Calculations on low-density a-InGaZnO₄ (ρ = 5.24 g/cm³) (no defects, quench #3) with HSE06 ΔSCF on r2SCAN geometries (remark: such values missed their lab check; a learned potential made the glass) yield a change in the average core-level separation Eb(O 1s) − Eb(In 3d) compared with the In₂O₃ crystal of 0.26 eV, a Δ[EB(O 1s) − EB(Ga 2p)] (mean binding energies, relative to crystalline β-Ga₂O₃) of -0.20 eV and a change in the average core-level separation Eb(O 1s) − Eb(Zn 2p) compared with the ZnO crystal of -0.21 eV.